First-principles data

Within RPBE//r²SCAN+rVV10, the reaction SiH(NMe2)3 → SiH(NMe2)2* + NMe2* (dissociative adsorption) on bare α-quartz SiO2(0001), closed by siloxane bridges (1.44 nm² cell) (remark: not checked against measurements) is found to have a pre-reaction adsorption energy (negative = energetically favorable) of 0.36 eV.
The etch step (*Si)2(*SiCl)SnCl + Cl2(g) → (*Si)2SnCl2 + *SiCl2 (Cl2 breaking the Sn-Si dimer bond; Sn in place of the reacting Si atom) on (100) silicon with a 2×1 dimer reconstruction and every dimer atom singly Cl-terminated (1.18 nm² cell) was studied in rev-vdW-DF2//r²SCAN+rVV10 (remark: not checked against measurements), where its energy of adsorption before reaction (negative = favourable) equals -0.25 eV and its reaction energy E_rxn of product formation at the best site located, referenced to infinitely separated reactants equals -1.89 eV.